compound, space group, case, functional, remark, result
BaAg2S2, P-3m1, -, DFT-r2SCAN, -, strongest infrared line wavenumber 157 1/cm; absolute infrared intensity of the most intense band 897 km/mol; total infrared absorption intensity 1396 km/mol; max. polar LO freq. 243 1/cm
TaTiScO6, P4_2nm, holes, r²SCAN + SOC, -, thermoelectric power at 600 K and a carrier density of 1e+18 cm⁻³ 674 uV/K; thermoelectric power at 600 K and a carrier density of 1e+19 cm⁻³ 476 uV/K; thermoelectric power at 600 K and a carrier density of 1e+20 cm⁻³ 280 uV/K; thermoelectric power at 600 K and a carrier density of 1e+21 cm⁻³ 108 uV/K
Ga2Te2Se, Cc, -, r²SCAN+rVV10 and r²SCAN, -, C44 17.6 GPa; C55 15.4 GPa; C66 20.3 GPa; C15 -2.3 GPa; C25 0.2 GPa; C35 -3.6 GPa
NiKIO6, P312, -, r²SCAN + SOC, "The holes are so heavy that they may hop rather than move in bands, which the calculation assumes", Seebeck coefficient S of the undoped material at 900 K -290 uV/K
Co4YB, P6/mmm, -, DFT-r2SCAN, -, per-axis rms displacement of Y atoms from equilibrium at 298 K 0.078 Å; per-axis rms displacement of Co atoms from equilibrium at 298 K 0.071 Å; per-axis rms displacement of B atoms from equilibrium at 298 K 0.075 Å
Ca2BN2H, Pnma, -, DFT-r2SCAN, -, highest phonon frequency ω_max 1818 1/cm; DOS-weighted average phonon frequency ω_av 512 1/cm; Debye temperature from the first moment of the phonon density of states 982 K; widest phononic band gap 644 1/cm; ZPE 95.2 meV/atom; specific heat c_v at 298 K 0.820 J g⁻¹ K⁻¹
Sr2PbO4-type Mn2GeO4, -, evaluated at temperature T = 300 K, r²SCAN+U, -, 50% quantile of the κ_L-weighted phonon frequency distribution for a 100 nm grain size 120 1/cm; 90% quantile of the κ_L-weighted phonon frequency distribution for a 100 nm grain size 302 1/cm
AuCuBa2O4, P4/mmm, -, DFT-r2SCAN, -, per-axis rms displacement of Ba atoms from equilibrium at 298 K 0.082 Å; per-axis rms displacement of Cu atoms from equilibrium at 298 K 0.076 Å; per-axis rms displacement of Au atoms from equilibrium at 298 K 0.101 Å; per-axis rms displacement of O atoms from equilibrium at 298 K 0.105 Å
HfFe2Ge, Fm-3m, -, DFT-r2SCAN, -, mean on-site interatomic force constant (IFC) for Fe 200 N/m; mean on-site interatomic force constant (IFC) for Hf 282 N/m; mean on-site interatomic force constant (IFC) for Ge 163 N/m
Ti2CaO4, Cmcm, Ca 2p3/2 core level, r²SCAN+U, -, binding energy relative to the valence band maximum 347.97 eV
Ti3CaSr2O9, P4/mmm, -, DFT-r2SCAN, has imaginary modes; without LO-TO splitting, highest phonon wavenumber at q = 0 (without LO–TO splitting) 821 1/cm
Al2Bi2SrO7, R32, -, DFT-r2SCAN, -, powder SHG coefficient 2.95 pm/V; max. d_SHG (all polarizations parallel) 4.27 pm/V; nonlinear optical Miller delta δ_M 0.205 pm/V
cubic perovskite ZrPbO3, -, electrons, HSE06 + SOC, -, thermoelectric power at 900 K and a carrier density of 1e+18 cm⁻³ -592 uV/K; thermoelectric power at 900 K and a carrier density of 1e+19 cm⁻³ -395 uV/K; thermoelectric power at 900 K and a carrier density of 1e+20 cm⁻³ -207 uV/K; thermoelectric power at 900 K and a carrier density of 1e+21 cm⁻³ -74 uV/K
paraelectric SbSI, -, -, r²SCAN + SOC, -, undoped a-axis Seebeck coefficient at 900 K 158 uV/K; Seebeck coefficient S_b of the undoped material at 900 K -599 uV/K; intrinsic Seebeck coefficient along the c axis at 900 K -325 uV/K
Sn2MnLa6S14, P3, evaluated at temperature T = 600 K, DFT-r2SCAN, -, phononic part of the thermal conductivity for heat flow along the crystallographic a axis 0.77 W/mK; phonon thermal conductivity along b 0.77 W/mK; κ_L along c 0.83 W/mK
Y5Si4, Pnma, -, DFT-r2SCAN, -, rms displacement u_rms of Y along [100] at T = 298 K 0.084 Å; u_rms(Y) along b at 298 K 0.082 Å; 298 K rms displacement ⟨u_c²⟩^(1/2) of yttrium atoms 0.082 Å; rms displacement u_rms of Si along [100] at T = 298 K 0.087 Å; u_rms(Si) along b at 298 K 0.087 Å; 298 K rms displacement ⟨u_c²⟩^(1/2) of silicon atoms 0.086 Å
Ir2TaScSb2, Pmn2_1, -, DFT-r2SCAN, -, static dielectric constant 21.4
Cu2MgSc3, P4/mmm, -, DFT-r2SCAN, -, Drude plasma frequency in the a direction 4.4 eV; ω_p (E ∥ c) 3.7 eV
Cd2BiAg3O6, C2/m, -, r²SCAN + SOC, "The undoped crystal's own electrons and holes change the coefficient by 10 μV/K or more up to 10²¹ per cm³ at 300 K, up to 10²¹ at 600 K and up to 10²¹ at 900 K, and the second set's often at heavier doping and lower temperature too. Those values, of which some even have their sign reversed, hang on the overlap, and on giving electrons and holes the same relaxation time. r2SCAN can close a real gap. HSE06 gives these bands a gap of 0.76 eV", Seebeck coefficient S of the undoped material at 300 K 8 uV/K; Seebeck coefficient S of the undoped material at 600 K -4 uV/K; Seebeck coefficient S of the undoped material at 900 K -12 uV/K
ScFeTeO6, P4_2nm, evaluated at temperature T = 600 K, r²SCAN+U, -, 50% quantile of the κ_L-weighted phonon frequency distribution for a 100 nm grain size 104 1/cm; 90% quantile of the κ_L-weighted phonon frequency distribution for a 100 nm grain size 261 1/cm
Hf2Se3S, Pmn2_1, evaluated at temperature T = 300 K, r²SCAN+rVV10, -, 50% thermal conductivity accumulation frequency 36 1/cm; 90% thermal conductivity accumulation frequency 95 1/cm
In2ZnTeSe3, P1, -, r²SCAN+rVV10, -, ΔE_f -0.66 eV/atom
α-Ti2Se, -, -, DFT-r2SCAN, -, per-axis rms displacement of Ti atoms from equilibrium at 0 K 0.042 Å; per-axis rms displacement of Se atoms from equilibrium at 0 K 0.036 Å
In2AlSb3, I-4m2, -, r²SCAN + SOC, "The undoped crystal's own electrons and holes change the coefficient by 10 μV/K or more up to 10¹⁹ per cm³ at 900 K, and the second set's often at heavier doping and lower temperature too. Those values hang on the gap, and on giving electrons and holes the same relaxation time. r2SCAN usually makes a gap too narrow. HSE06 gives these bands a gap of 0.70 eV", intrinsic Seebeck coefficient at 300 K with DOS scattering -823 uV/K; intrinsic Seebeck coefficient at 600 K with DOS scattering -414 uV/K; intrinsic Seebeck coefficient at 900 K with DOS scattering -283 uV/K